Simulation summary

| Crystal | Space group | Case | Functional | Remark | Result |
|---|---|---|---|---|---|
| K2SrP4O12 | #82 | Ba atom occupying a K lattice site | HSE06 hybrid DFT | - | trap level Et − Ev (+1/-1) 5.83 eV; trap depth Ec − Et (+1/-1) 1.82 eV |
| Zn2TeSe | #160 | Te antisite on the Zn site, crystallographic site 3a located at 0, 0, 0 | DD-RSH-CAM | - | trap level Et − Ev (-1/-2) 1.39 eV; trap depth Ec − Et (-1/-2) 0.61 eV |
| Cu2CdSiSe3S | #8 | Mg atom occupying a Cu lattice site | HSE06 hybrid DFT | further charges may be stable | trap level Et − Ev (+1/0) 1.66 eV; donor ionization energy (+1/0) 0.02 eV |
| o-HfO2 | #29 | La atom occupying a Hf lattice site | HSE06 hybrid DFT | the host may rearrange around La_Hf(+1); the host may rearrange around La_Hf(+2) | trap level Et − Ev (+2/+1) 0.38 eV; trap depth Ec − Et (+2/+1) 5.70 eV |
| Au(SeO3)Cl | #2 | vacancy on the O sublattice, 2i site at (0.34, 0.65, 0.05) | r2SCAN+rVV10 with HSE06 band edges | further charges may be stable | trap level Et − Ev (+2/+1) 0.46 eV; trap depth Ec − Et (+2/+1) 2.30 eV; trap level Et − Ev (+1/0) 0.65 eV; donor ionization energy (+1/0) 2.11 eV |
| Mg2TeSe | #122 | H interstitial | DD-RSH-CAM | - | trap level Et − Ev (+1/-1) 2.03 eV; trap depth Ec − Et (+1/-1) 1.99 eV |
| PbTiO3 | #15 | Nb atom occupying a Ti lattice site, 4e Wyckoff site, (x, y, z) = (0, 0.7, 0.25) | HSE06 hybrid DFT | - | trap level Et − Ev (+1/0) 3.35 eV; donor ionization energy (+1/0) 0.51 eV; acceptor ionization energy (0/-1) 3.67 eV; trap depth Ec − Et (0/-1) 0.18 eV |
| rutile GeO2 | #136 | vacancy on the Ge sublattice | r2SCAN meta-GGA | v_Ge(0) can rearrange into a lower defect; the host may rearrange around v_Ge(0); the host may rearrange around v_Ge(-1); v_Ge can rearrange into a lower defect | acceptor ionization energy (0/-1) 0.78 eV |
| InP | - | defect pair of a Cd atom occupying an In lattice site and a vacancy on the In sublattice | r2SCAN meta-GGA | Cd_In–v_In(0) can rearrange into a lower defect; the host may rearrange around Cd_In–v_In(0); Cd_In–v_In can rearrange into a lower defect | trap level Et − Ev (0/-3) 0.93 eV |
| CdGa4As4S | #160 | vacancy on the As sublattice, crystallographic site 3a located at 0, 0, 0.05 | HSE06 hybrid DFT | further charges may be stable | trap level Et − Ev (+3/+1) 0.21 eV; trap depth Ec − Et (+3/+1) 1.03 eV; trap level Et − Ev (+1/-1) 0.91 eV; trap depth Ec − Et (+1/-1) 0.33 eV |
| La3BO3N2 | #62 | vacancy on the La sublattice, multiplicity 4, Wyckoff letter c, fractional position 0.13, 0.25, 0.73 | r2SCAN with HSE06 band edges | - | trap level Et − Ev (+3/-2) 0.93 eV; trap depth Ec − Et (+3/-2) 1.22 eV; trap level Et − Ev (-2/-3) 1.09 eV; trap depth Ec − Et (-2/-3) 1.06 eV |
| AgC3O5N5 | #14 | vacancy on the O sublattice, 4e Wyckoff site, (x, y, z) = (0.1, 0.66, 0.47) | r2SCAN with HSE06 band edges | Its formation energy is below zero at every Fermi level, so either the crystal takes up this defect in bulk, or a competing phase that would limit it isn't listed | trap level Et − Ev (+1/0) 0.73 eV; donor ionization energy (+1/0) 1.96 eV |
| wurtzite ZnO | P63mc | Na on Zn's site next to Na on Zn's site | PBE0 | - | trap level Et − Ev (-1/-2) 1.41 eV |
| Sr3GeO5 | #130 | vacancy on the O sublattice, multiplicity 4, Wyckoff letter c, fractional position 0.25, 0.25, 0.29 | r2SCAN with HSE06 band edges | further charges may be stable | trap level Et − Ev (+2/+1) 2.90 eV; trap depth Ec − Et (+2/+1) 1.73 eV; trap level Et − Ev (+1/0) 4.08 eV; donor ionization energy (+1/0) 0.54 eV |
| Ag2Ta4O11 | #167 | Ni atom occupying a Ta lattice site, 6b site (0, 0, 0) | HSE06 hybrid DFT | - | acceptor ionization energy (0/-1) 0.57 eV; trap depth Ec − Et (0/-1) 3.56 eV; trap level Et − Ev (-1/-2) 0.80 eV; trap depth Ec − Et (-1/-2) 3.33 eV; trap level Et − Ev (-2/-3) 1.00 eV; trap depth Ec − Et (-2/-3) 3.13 eV |
| thortveitite-type In2Si2O7 | - | native Si interstitial | DD-RSH-CAM | further charges may be stable | trap level Et − Ev (+4/+2) 3.88 eV; trap depth Ec − Et (+4/+2) 2.65 eV; trap level Et − Ev (+2/0) 5.19 eV; trap depth Ec − Et (+2/0) 1.34 eV |